Simulation summary

Pt2 S5 Se1 Ti1 (P3m1) by DFT-LDA (remark: doubtful: it includes the strain energy of another functional's geometry) => formation enthalpy -0.78 eV per atom